Simulation summary

crystal & system & theory & remark & base-10 logarithm of the per-site net rate in s⁻¹ at 150 °C, assuming no competing reactions & base-10 logarithm of the per-site net rate in s⁻¹ at 250 °C, assuming no competing reactions & base-10 logarithm of the per-site net rate in s⁻¹ at 350 °C, assuming no competing reactions \\
\hline
amorphous SiO2 with 4.1 OH per nm² & reaction [C4H10O2Si]H* + HfCl4 → [C4H10O2Si]HfCl3* + HCl at a full inhibitor layer of butyltrihydroxysilane (bound by Si(nBu)(OH)3 + H* → SiC4H11O2* + H2O; 2.8 per nm²), less one molecule per cell,, 1.45 nm² cell, gas at 10 Pa & transition-state theory on r2SCAN+rVV10 & not checked against measurements; one patch of a glass that a learned potential made; the slab has a lower form; with estimated vibrations & 3.9 & 4.1 & 4.1 \\